Simulation summary

r2SCAN+rVV10 gives a Hf atom (bonded to 4 F, and to 2 O of the surface) of intact adsorbed HfF4 on amorphous SiO2 with 4.1 OH per nm² (coverage 0.69 per nm²) (remark: one small patch, and a learned potential made the glass; the surface is metastable, as it has a lower form) a d<sub>min</sub>(Hf–F) of 1.89 Å, a length of the longest hafnium–fluorine bond of 2.00 Å, a d<sub>min</sub>(Hf_ads–O_surf) of 2.29 Å, a longest Hf–O bond length to the surface of 2.35 Å and a height h above the top non-H atom of the adsorbate-free slab of 1.3 Å.

r2SCAN+rVV10 gives a Hf atom (bonded to 4 F, and to 3 O of the surface) of intact adsorbed HfF4 on amorphous HfO2 with 6.7 OH per nm² (coverage 0.84 per nm²) (remark: one small patch, and a learned potential made the glass) a d<sub>min</sub>(Hf–F) of 1.95 Å, a length of the longest hafnium–fluorine bond of 2.11 Å, a d<sub>min</sub>(Hf_ads–O_surf) of 2.16 Å, a longest Hf–O bond length to the surface of 2.34 Å and a height h above the top non-H atom of the adsorbate-free slab of -1.8 Å.